Within r2SCAN+rVV10, Cs2PtBr2Cl4 in I4/mmm is found to have a valence-band hole effective mass within the ab plane of 4.3 m_e and a hole mass parallel to the c-axis of 2.0 m_e.
CrSbSe in P213 was studied in r2SCAN meta-GGA, where its m_e* equals 1.70 m_e.
Within r2SCAN+rVV10, the lanthanum yttrium selenide LaY6Se8 in Fm-3m is found to have a reflectance at a wavelength of 450 nm of 11 %, a reflectance at a wavelength of 550 nm of 7 %, a reflectance at a wavelength of 633 nm of 27 % and a reflectance at a wavelength of 650 nm of 35 %.
the thallium tin sulfide Tl4Sn5S12 in P-1 was studied in r2SCAN + SOC, where its SOC-induced valence-band spin splitting equals 0.00 meV, its VB spin-splitting coefficient α equals 0.00 eV Å, its spin splitting Δ_CB equals 0.00 meV and its spin-splitting parameter α of the conduction band equals 0.00 eV Å.
Within r2SCAN meta-GGA, LaGaSnGe in Pmmm is found to have an unscreened free-carrier plasma energy ħω_p of 6.34 eV, a smallest eigenvalue of the unscreened plasma frequency tensor of 5.57 eV, a lowest plasmon energy of 14.07 eV, a plasmonic figure of merit −ε′/ε″ at 633 nm of 0.92, a solar-weighted absorptance of an optically thick sample of 25 % and a luminous transmittance T_lum for a 10 nm thin film of 20 %.
Ag6Se2ClF in R3 was studied in r2SCAN shifted to the HSE06 gap, where its calculated E_onset − E_g equals 0.61 eV, its direct absorption edge (α = 10 μm⁻¹) equals 1.75 eV, its direct contribution to the absorption coefficient at 589 nm equals 26 per μm and its ideal solar cell efficiency for a 0.5 μm thick absorber with direct absorption only equals 16.0 %.
Within r2SCAN meta-GGA, Li4Au2CdAl in P-4m2 is found to have an ε_1 at 633 nm of -17 and an absorptive part ε_2 of the complex permittivity for 633 nm light of 5.0.
Ti3MnCo2 intermetallic in P4/mmm was studied in r2SCAN meta-GGA (remark: metallic, and in good metals electrons carry most of the heat), where its bulk-to-shear modulus ratio equals 1.97, its longitudinal wave speed c_L equals 6.53 km s⁻¹, its shear wave velocity equals 3.59 km s⁻¹, its average speed of sound equals 4.01 km s⁻¹, its θ_Debye equals 505 K and its amorphous limit of the lattice thermal conductivity equals 1.4 W/(m K).
Within r2SCAN+U, NaUI4Br2 in C2 is found to have a convex hull distance ΔE_hull of 46 meV atom⁻¹ and a mass density of 4.59 g cm⁻³.
Within r2SCAN meta-GGA, ZrTi3As2 in I4mm is found to have a volume per atom of 16.9 A^3/atom.
Within r2SCAN meta-GGA, Y4Au3Ga in Pmm2 is found to have a first-neighbor distance r(Au–Ga) of 2.90 Å, a nearest-neighbour Au–Au distance of 2.99 Å and a first-neighbor distance r(Y–Au) of 3.00 Å.
CaIn3Ga intermetallic in C2/m was studied in r2SCAN meta-GGA, where its hyperbolic window width equals 0.00 eV and its absorptive part ε_2 of the interband dielectric function averaged from 800 to 2500 nm equals 65.
Within r2SCAN+rVV10, C26H18N4 in P-1 is found to have an effective electron mass along a direction 17° from [010] of 2.5 m_e and an electron effective mass at 16° from the a axis of 3.6 m_e.
MnAu2 intermetallic in I4/mmm was studied in r2SCAN meta-GGA, where its reflectance at a wavelength of 450 nm equals 42 %, its reflectance at a wavelength of 550 nm equals 46 %, its reflectance at a wavelength of 633 nm equals 44 % and its reflectance at a wavelength of 650 nm equals 47 %.
CeOF in R-3m was studied in r2SCAN+U, where its first-neighbor distance r(Ce–O) equals 2.39 Å and its first-neighbor distance r(Ce–F) equals 2.56 Å.
Within r2SCAN+rVV10, Na2CdBr4 in Cmmm is found to have a first-neighbor distance r(Cd–Br) of 2.79 Å and a first-neighbor distance r(Na–Br) of 2.91 Å.